With LDA, we obtain for Ca2AlSi (Amm2) an average DOS within approximately ±0.2 eV of the Fermi level of 0.366 states/eV per atom, an average Fermi velocity of 3.880 10⁵ m/s, a Hill-averaged shear modulus G_H of 35.08 GPa, a Young's modulus E in the Hill approximation of 84.69 GPa, a ν_H of 0.207 and an aggregate compressional wave velocity V_P of 6.449 km/s. Calculations on a (001) slab of NbSn (Cmcm) (11.1 Å film) with PBEsol yield an average DOS within approximately ±0.2 eV of the Fermi level of 0.550 states/eV per atom. With HSE06, we obtain for a (10-10) film of Zr3Mn3Ge2Si (about 11 Å thick (on the ordered crystal's own axes), with Ga for the outermost Ge) an average DOS within approximately ±0.2 eV of the Fermi level of 0.346 states/eV per atom, a near-E_F spin polarization of 1.72 % and a largest atomic spin magnetic moment of 3.822 Bohr magnetons. Calculations on a (11-20) slab of ZrIrAs (P-6m2) (10.8 Å film) with LDA yield an average DOS within approximately ±0.2 eV of the Fermi level of 0.471 states/eV per atom. With HSEsol, we obtain for a (100) slab of BaPd2InGe (P4/nmm) (9.0 Å film) (remark: doubtful) an average DOS within approximately ±0.2 eV of the Fermi level of 0.609 states/eV per atom. Calculations on a (100) film of CaZn2GaAl (about 10 Å thick ({100} on the underlying tetragonal axes), with Cd for the outermost Al) with PBEsol yield an average DOS within approximately ±0.2 eV of the Fermi level of 0.503 states/eV per atom. With r2SCAN, we obtain for a (10-11) slab of W7Ni6 (R-3m) (12.2 Å film) an average DOS within approximately ±0.2 eV of the Fermi level of 0.937 states/eV per atom. With BEEF-vdW, we obtain for CrRu2 (C2/m) an average DOS within approximately ±0.2 eV of the Fermi level of 1.058 states/eV per atom. With vdW-DF-cx, we obtain for a (10-10) slab of BaIrGa2 (P6_3/mmc) (7.4 Å film) an average DOS within approximately ±0.2 eV of the Fermi level of 0.969 states/eV per atom. Calculations on the (100) surface of CaAu4Cd2 (I4/mmm) (10.6 Å film) with v2-sregTM (remark: doubtful) yield an average DOS within approximately ±0.2 eV of the Fermi level of 0.389 states/eV per atom. Calculations on a (11-20)-oriented film of Zr3O (about 11 Å thick) with HSE06 yield an average DOS within approximately ±0.2 eV of the Fermi level of 0.571 states/eV per atom. Calculations on a (100) slab of MgLaRhSi2 (I-4m2) (10.3 Å film) with LDA yield an average DOS within approximately ±0.2 eV of the Fermi level of 0.618 states/eV per atom.